Simulation summary

| compound | space group | system | functional | ground-state Bader charge of C [e] |
|---|---|---|---|---|
| monoclinic HfZrO₄ (hafnium zirconate) | Pc, no. 7 | C at the O position paired with N at the O position, polar orthorhombic phase, Hf and Zr in alternate (001) planes, charge +1, on the O site with 2 Hf at 2.12 to 2.24 Å and 2 Zr at 2.15 to 2.26 Å and the O site with 2 Hf at 2.13 to 2.25 Å and 2 Zr at 2.13 to 2.26 Å, atom: C with 1 N at 1.32 Å, 2 Zr at 2.20 to 2.23 Å and 2 Hf at 2.52 to 2.88 Å, part of the defect | r2SCAN | -0.14 |